orthorhombic MgTi4N5 [Immm] by r²SCAN -> ħω_p (r²SCAN) 5.11 eV, 300 K resistivity of 8-nm-wide square nanowires calculated with the r²SCAN functional 32.2 μΩ·cm, phonon contribution to the resistivity at 77 K (Ziman formula, r2SCAN meta-GGA) 2.87 μΩ·cm, Drude mean free time of electrons at 300 K from the r2SCAN functional 5.6 fs, phonon-limited (1/ρ)(dρ/dT) at T = 300 K from r2SCAN 0.433 % per K, ratio of the resistivity along the least conductive direction to that along the most conductive 2.02
orthorhombic Ni5Zn2Sn [Cmmm], spin-orbit: if heavy by the bands' velocities (r²SCAN, with PBEsol's spin-orbit correction) -> ħω_p (r²SCAN) 3.18 eV
ZrTa5C6 [C2/m] by r²SCAN -> ħω_p (r²SCAN) 6.87 eV, 300 K resistivity of 8-nm-wide square nanowires calculated with the r²SCAN functional 33.1 μΩ·cm, phonon contribution to the resistivity at 77 K (Ziman formula, r2SCAN meta-GGA) 3.31 μΩ·cm, Drude mean free time of electrons at 300 K from the r2SCAN functional 4.7 fs, phonon-limited (1/ρ)(dρ/dT) at T = 300 K from r2SCAN 0.404 % per K, r2SCAN electrical resistivity anisotropy ratio (max/min) 1.12
Sc5Se7 [C2/m] by r²SCAN -> ħω_p (r²SCAN) 1.87 eV, 300 K resistivity of 8-nm-wide square nanowires calculated with the r²SCAN functional 69.0 μΩ·cm, phonon contribution to the resistivity at 77 K (Ziman formula, r2SCAN meta-GGA) 12.72 μΩ·cm, Drude mean free time of electrons at 300 K from the r2SCAN functional 13.7 fs, phonon-limited (1/ρ)(dρ/dT) at T = 300 K from r2SCAN 0.376 % per K, ratio of the resistivity along the least conductive direction to that along the most conductive 10.35